K2MgZrO4 [F-43m] | DFT-PBE | calculated smallest direct gap: 1.971 eV
ScGaIn2N4 [P-42m] | DFT-PBEsol (remark: without LO-TO splitting) | top optical phonon: 628 cm⁻¹
MgCdCl4, nanosheet, -0.75% biaxial strain in its plane | HSE06@PBE | ionization potential: 8.83 eV
Sn5C3 [P-43m] | DFT-PBEsol | density of states within about 0.2 eV of the Fermi level: 0.237 states/eV per atom | shear modulus (Hill average): 37.01 GPa | Young's modulus (Hill average): 97.78 GPa | elastic constant C11: 130.3 GPa | elastic constant C12: 71.35 GPa | elastic constant C44: 43.11 GPa
WMoS3Te [P3m1], +3% biaxial strain in the (0001) plane, other dimensions held | PBE+D3(BJ) | energy relative to the unstrained cell: 23.96 meV/atom | mean in-plane stress, positive in tension: 6.626 GPa
Sn2Si2CGe3 [Amm2], +0.5% uniaxial strain along [010] | GFN1-xTB (tight binding) | energy relative to the unstrained cell: -0.061 meV/atom | uniaxial stress, positive in tension: 0.256 GPa
Ta7NbC8 [C2/m], +2% biaxial strain in the (001) plane, other dimensions held | PET-OMat-S (machine-learned potential) | energy relative to the unstrained cell: 18.92 meV/atom | mean in-plane stress, positive in tension: 12.96 GPa
ScInO3 [R3c], +1.5% biaxial strain in the (10-10) plane, other dimensions held | TPSS | hole mass (harmonic mean over directions): 1.848 m_e
Cd2SiGeO6 [R3] | DFT (LDA) | calculated smallest direct gap: 2.306 eV
MnSe [P63/mmc] | MS2 (remark: not the ground state) | net moment: 2.37 μB per atom
wurtzite SiGe [P63mc] | GFN1-xTB (tight binding) | shear modulus (Hill average): 37.49 GPa | Young's modulus (Hill average): 96.56 GPa | energy relative to the Cm structure: 27.69 meV/atom
Mo4S3Te5 [Pm] | r2SCAN+D3(BJ) | mean distance from the Mo site to its 8 nearest neighbours: 2.690 Å